Calculated properties

YLuO3 in R3c, rhombohedral by r²SCAN → electron effective mass 0.47 m₀
Cd5S2Se2Te in I-4m2, tetragonal by PBEsol → electron effective mass 0.06 m₀
YSc3InN5 in Imm2, orthorhombic by PBEsol → electron effective mass 0.27 m₀
In2TeSe in R3m, rhombohedral by r2SCAN+D3(BJ) → electron effective mass 0.10 m₀
BiSb3Se2Te4, 2D form by PBEsol → electron effective mass 0.09 m₀
InAlS3 in R32, rhombohedral by PBE+D3 → electron effective mass 0.14 m₀
NaLaZr2O6 in Imm2 by PBE → electron effective mass 0.94 m₀
HfSnS4 in Imma, orthorhombic by rev-vdW-DF2 → electron effective mass 0.25 m₀
potassium stannate in Pnma, orthorhombic by r²SCAN → electron effective mass 0.44 m₀
Ga3As2PO12 in C2, monoclinic by PBEsol → electron effective mass 0.49 m₀
platinum disulfide in P-3m1, trigonal, 2D form, thickness 1 layer by PBEsol → electron effective mass 0.38 m₀
Mg2Hg2Se3S in Fmm2, orthorhombic by PBEsol+D3(BJ) → electron effective mass 0.10 m₀
SnPbAl4O8 in Pm, monoclinic by PBEsol → electron effective mass 0.85 m₀
Zn5SeTe4 in R3m by PBE → electron effective mass 0.10 m₀
HfPtS2Se2 in Pm, monoclinic by rev-vdW-DF2 → electron effective mass 0.52 m₀
MgCdZn2Si2O8 in C2, monoclinic by LDA → electron effective mass 0.35 m₀
Ga3Al3As2N4 in Cm, monoclinic by PBEsol → electron effective mass 0.16 m₀
4H-cadmium iodide in P63mc, hexagonal, 2D form, 3L by PBE+D3(BJ) → electron effective mass 0.44 m₀
ScF3 in Pm-3m by LDA (remark: doubtful) → electron effective mass 1.48 m₀
Zr2SSe3 in Cm, monoclinic, 2D form, thickness 1 layer by revTPSS → electron effective mass 0.41 m₀
3R-MoS2 in R3m, sheet, 2 layers by LDA → electron effective mass 0.44 m₀
Sn3S2Se4 in C2/m, sheet, 1 layer by r2SCAN+D3(BJ) (remark: doubtful) → electron effective mass 0.34 m₀
Cs4SnPbCl12 in P4/mmm by PBE+D3 → electron effective mass 0.69 m₀
GeAsSe in Pnna, orthorhombic by PBE+D3(BJ) → electron effective mass 0.43 m₀